Calculated properties

transition-state theory on r²SCAN+rVV10 gives the reaction Si-O + CH3OH → Si-OCH3 + H-O of one molecule with one Si-O bond in hydrogen-free a-SiOC containing 9 at.% carbon (Si42C10O64 cell) (one bond selected for low ETS, r = 1.67 Å, CN(attacked Si) = 4 O, CN(leaving O) = 2 Si, θ(Si–O–Si) = 133°) (remark: not checked against measurements; the glass is a bond-switching model; other bonds change too; no tunnelling or back reaction) a decadic logarithm of the rate in s⁻¹, normalised per bond, with the dissolved molecules in equilibrium with 1 bar of gas at 400 °C of 7.9 and a decadic logarithm of the rate in s⁻¹, normalised per bond, with the dissolved molecules in equilibrium with 1 bar of gas at 900 °C of 6.8. transition-state theory on r²SCAN+rVV10 predicts that the reaction Si-O + NH3 → Si-NH2 + H-O of one molecule with one Si-O bond in amorphous HfSiO4 (at one 1.62 Å bond picked as typical, with the attacked Si bonded to 4 O, and the leaving O to 2 Si at an angle of 138° to the bond) (remark: not checked against measurements; a learned potential made the glass; other bonds change too; may be several orders of magnitude too high; the search is unsure in glasses with a metal; no tunnelling or back reaction) has a decadic logarithm of the rate in s⁻¹, normalised per bond, with the dissolved molecules in equilibrium with 1 bar of gas at 25 °C of -32.1.